Q: What does vdW-DF give for orthorhombic RhIrV$_{3}$ (Cmmm, no. 65) (remark: doubtful: it includes the strain energy of another functional's geometry)?
A: The enthalpy of mixing ΔH$_{mix}$ from the I4/mmm end members V$_{3}$Rh$_{2}$ and V$_{3}$Ir$_{2}$ is -2.342 meV/atom.